{"formula": "Sc2SbTe", "sg": "P4/mmm", "xc": "PET-OMat-S (machine-learned potential)", "Debye characteristic temperature from elastic data [K]": 270.2}
{"formula": "AlB2PAs2", "sg": "Imm2", "xc": "PET-OMat-S (machine-learned potential)", "Debye characteristic temperature from elastic data [K]": 585.2}
{"formula": "TiB₃N₄", "sg": "Pm, #6", "xc": "GFN1-xTB (tight binding)", "Debye characteristic temperature from elastic data [K]": 1025}
{"formula": "CsRbLiGaH₆", "sg": "P3m1, #156", "xc": "DFT (PBEsol)", "Debye characteristic temperature from elastic data [K]": 276.4}
{"formula": "Sb₆O₈S", "sg": "R-3, #148", "xc": "DFT (PBEsol)", "Debye characteristic temperature from elastic data [K]": 261.7}
{"formula": "KSbS₂", "sg": "P-3m1, #164", "xc": "HISS", "Debye characteristic temperature from elastic data [K]": 295.0}
{"formula": "W2Nb2Si3Ge", "sg": "Pm", "xc": "DFT (PBEsol)", "Debye characteristic temperature from elastic data [K]": 326.9}
{"formula": "MoIr₅", "sg": "Cmmm, #65", "xc": "hybrid DFT (HSE06)", "Debye characteristic temperature from elastic data [K]": 466.0}
{"formula": "SrCu₂", "sg": "P6/mmm, #191", "xc": "BEEF-vdW", "Debye characteristic temperature from elastic data [K]": 235.3}
{"formula": "ordered In₀.₅Ga₀.₅P₀.₇₅Sb₀.₂₅", "sg": "Cmm2, #35", "xc": "DFT (PBEsol)", "Debye characteristic temperature from elastic data [K]": 298.8}
{"formula": "Pd4Ge", "sg": "Cmmm", "xc": "DFT (PBEsol)", "Debye characteristic temperature from elastic data [K]": 303.9}
{"formula": "ordered BeZnSe₁.₅Te₀.₅", "sg": "R3m, #160", "xc": "DFT (PBEsol)", "Debye characteristic temperature from elastic data [K]": 308.5}
{"formula": "ordered LiI₀.₅Br₀.₅", "sg": "I-42d, #122", "xc": "DFT (PBEsol)", "Debye characteristic temperature from elastic data [K]": 142.6}
{"formula": "Ra₂YAsO₆", "sg": "Fm-3m, #225", "xc": "DFT (r2SCAN)", "Debye characteristic temperature from elastic data [K]": 446.7}
{"formula": "Mg4CdTe5", "sg": "I-4m2", "xc": "DFT (r2SCAN)", "Debye characteristic temperature from elastic data [K]": 188.8}
{"formula": "Li2MgZnAs2", "sg": "P-4m2", "xc": "DFT (PBEsol)", "Debye characteristic temperature from elastic data [K]": 306.5}
{"formula": "LiCa₂PO", "sg": "P4/mmm, #123", "xc": "DFT (PBEsol)", "Debye characteristic temperature from elastic data [K]": 594.6}
{"formula": "Na3AuC4N4", "sg": "R3c", "xc": "hybrid DFT (HSE06)", "Debye characteristic temperature from elastic data [K]": 168.6}
{"formula": "ordered YHf₀.₇₅Zr₀.₂₅As", "sg": "C2/m, #12", "xc": "DFT (PBEsol)", "Debye characteristic temperature from elastic data [K]": 314.2}
{"formula": "RbNa₂YCl₆", "sg": "R3, #146", "xc": "DFT (r2SCAN)", "Debye characteristic temperature from elastic data [K]": 185.8}
{"formula": "W₃Zn₂CdGa₆", "sg": "Fmmm, #69", "xc": "DFT (PBEsol)", "Debye characteristic temperature from elastic data [K]": 388.4}
{"formula": "RuNiAl₂", "sg": "Cmmm, #65", "xc": "DFT (PBEsol)", "Debye characteristic temperature from elastic data [K]": 575.0}
{"formula": "TiAgGa₂", "sg": "P4/mmm, #123", "xc": "DFT (PBEsol)", "Debye characteristic temperature from elastic data [K]": 355.9}
{"formula": "HfPt₅", "sg": "Cmmm, #65", "xc": "DFT (PBEsol)", "Debye characteristic temperature from elastic data [K]": 290.7}